Task: estimate the r²SCAN+rVV10 result for RbLaSe₂(0001) with an InSe(0001) (P6₃/mmc) overlayer.
Answer: work of separation W_sep 0.167 J/m^2, minimum atom–atom distance between film and substrate 3.34 Å and interfacial dipole energy 1.64 eV

Task: estimate the r²SCAN+rVV10 result for I4/mcm SrS2(100) on Fd-3m Si(100), fit 2.
Answer: work of separation W_sep 1.35 J/m^2, minimum atom–atom distance between film and substrate 2.08 Å and interfacial dipole energy -0.754 eV

Task: estimate the r²SCAN+rVV10 result for P-31m Ta2N(10-10) on Cmcm TaB(010).
Answer: work of separation W_sep 4.91 J/m^2, minimum atom–atom distance between film and substrate 2.19 Å and Φ(Ta₂N) − Φ(TaB) -0.170 eV

Q: What does r²SCAN+rVV10 give for LaB₆(111) with a Li(100) overlayer?
A: The work of separation W_sep is 1.47 J/m^2, the minimum atom–atom distance between film and substrate is 2.13 Å and the Φ(Li) − Φ(LaB₆) is -0.930 eV.

Task: estimate the r²SCAN+rVV10 result for Pnma SnSe(100) on R-3c Al2O3(0001).
Answer: work of separation W_sep 0.745 J/m^2, minimum atom–atom distance between film and substrate 2.44 Å and interfacial dipole energy 0.727 eV

Q: What does r²SCAN+rVV10 give for Fm-3m LiI(100) on F-43m AlSb(110)?
A: The work of separation W_sep is 0.321 J/m^2, the minimum atom–atom distance between film and substrate is 2.73 Å and the interfacial dipole energy is -1.51 eV.

Task: estimate the r²SCAN+rVV10 result for BaNiF₆(101̄0) with a Bi₄Si₃O₁₂(100) overlayer.
Answer: work of separation W_sep 0.364 J/m^2, minimum atom–atom distance between film and substrate 2.30 Å and interfacial dipole energy -0.307 eV

Task: estimate the r²SCAN+rVV10 result for cubic ZnS(110) with a MgAg(110) overlayer (remark: this method failed a lab check: work of separation).
Answer: work of separation W_sep 0.881 J/m^2

Task: estimate the r²SCAN+rVV10 result for Fm-3m Rh(111) on R-3m CsICl2(11-20) (remark: this method failed a lab check: work of separation).
Answer: work of separation W_sep 1.65 J/m^2

Task: estimate the r²SCAN+rVV10 result for Sb(0001) on LiF(001) (rock salt structure) (remark: this method failed a lab check: a work of adhesion's change between two substrates).
Answer: work of separation W_sep 0.190 J/m^2, effective work of adhesion min(W_sep, 2γ_metal) 0.190 J/m^2 and angle of contact 112 deg

Task: estimate the r²SCAN+rVV10 result for Ta₃B₂(100) with a PrHg(110) overlayer.
Answer: work of separation W_sep 3.20 J/m^2, minimum atom–atom distance between film and substrate 2.75 Å and Φ(PrHg) − Φ(Ta₃B₂) -0.875 eV

Q: What does r²SCAN+rVV10 give for bilayer ZrI2?
A: The ideal work of separation is 0.240 J/m^2, the shear stiffness is 8.36 GPa/nm and the z_min(upper-layer nuclei) − z_max(lower-layer nuclei) is 3.11 Å.